DFT results

## intermetallic TiTa3Co8 (space group P-4m2, No. 115), ε_biax = -3% in the (001) plane, all other strains zero
PBEsol results
avg. NN distance rNN: 2.395 Å
shortest center-to-vertex distance in the Ti coordination polyhedron: 2.664 Å
longest Ti bond length in the first coordination shell: 2.782 Å

## GeSiO4 (space group Imm2, No. 44)
PBEsol results
remark: doubtful
avg. NN distance rNN: 1.640 Å

## In3Ga3P4Sb2 (space group Cm), on the lattice of In3Ga3As4Sb2
PBEsol results
avg. NN distance rNN: 2.509 Å
mean distance d_avg of the 4 nearest atoms from the P site: 2.554 Å

## Ta2SSe3 (space group R3m, No. 160), ε_biax = +3% in the (0001) plane, all other strains zero
PBE+D3(BJ) results
avg. NN distance rNN: 2.551 Å
shortest center-to-vertex distance in the S coordination polyhedron: 2.470 Å
longest S bond length in the first coordination shell: 2.474 Å

## BiSbTe3 (space group R3m, No. 160), uniaxial [1-100] strain of +2.25%, laterally clamped
PBE+D3(BJ) results
avg. NN distance rNN: 3.066 Å
shortest center-to-vertex distance in the Te coordination polyhedron: 3.013 Å
longest Te bond length in the first coordination shell: 3.260 Å

## Ti2ReMoS8 (space group P3m1), +4.5% shear strain between [11-20] and [1-100]
PBE+D3(BJ) results
avg. NN distance rNN: 2.392 Å
shortest center-to-vertex distance in the Mo coordination polyhedron: 2.398 Å
longest Mo bond length in the first coordination shell: 2.442 Å

## Hf2ZrSe4Te2 (space group P3m1), +2% biaxial strain in the (0001) plane, other dimensions held
r2SCAN+D3(BJ) results
avg. NN distance rNN: 2.758 Å
shortest center-to-vertex distance in the Te coordination polyhedron: 2.864 Å
longest Te bond length in the first coordination shell: 2.865 Å

## Ga3In2YSc3N9 (space group P31m, No. 157), uniaxial [1-100] strain of -3%, laterally clamped
PBEsol results
avg. NN distance rNN: 2.149 Å
shortest center-to-vertex distance in the Ga coordination polyhedron: 2.046 Å
longest Ga bond length in the first coordination shell: 2.251 Å